Calculated properties

Compound; Symmetry; Case; experiment; Method; Remark; Result
LaCu2HgSi; I4mm; -; -; PET-OMat-S (machine-learned potential); -; lowest optical phonon at the zone centre (negative if imaginary) 39.50 cm⁻¹
GaNbF6; Fm-3m; -; -; HSE06; -; calculated smallest direct gap 4.681 eV
MoPt2Ag; P4/mmm; -; -; HSE12s; -; "elastic constant C13 148.7 GPa; elastic constant C33 271.9 GPa; elastic constant C44 91.62 GPa; Poisson's ratio (Hill average) 0.304; longitudinal speed of sound in a polycrystal 4.496 km/s; transverse speed of sound in a polycrystal 2.385 km/s"
perovskite KZnF3; -; -; -; mBJ; doubtful; hole mass (harmonic mean over directions) 1.371 m_e
Ga6N2P2BiSb; P1; -; -; PBEsol; -; "density 6.036 g/cm³; mean distance to the nearest neighbour 2.159 Å; lattice constant a 6.577 Å; lattice constant b 6.579 Å; lattice constant c 6.589 Å; mean distance from Sb to its 4 nearest neighbours 2.632 Å"
Cd2HgZnTe4; Pmm2; -; -; B1WC; -; volume 32.3 Å³/atom
TaPt; P4/mmm; -; TaPt (phase not stated): band gap 0 eV (a metal, no gap); HISS; -; calculated band gap 0.00 eV
SnSi2Ge3; Cm; (001) biaxial strain, ε = +1%; -; r2SCAN; -; lowest optical phonon at the zone centre (negative if imaginary) 73.74 cm⁻¹
CdSn3O4; Amm2; +2% biaxial strain in the (001) plane, other dimensions held; -; vdW-DF2; -; calculated smallest direct gap 1.295 eV
Pt2PdSi; Fmmm; -; -; HSE06; -; density of states within about 0.4 eV of the Fermi level 0.222 states/eV per atom
In4GaP4As; I-4m2; at 1 gigapascals; -; PET-OMAD-S (machine-learned potential); -; volume 24.5 Å³/atom
Ti5VC3N3; P3m1; -; -; PET-MAD-S 1.6 (machine-learned potential); -; "elastic constant C44 197.5 GPa; Poisson's ratio (Hill average) 0.233; longitudinal speed of sound in a polycrystal 9.777 km/s; transverse speed of sound in a polycrystal 5.772 km/s; elastic Debye temperature 893.4 K"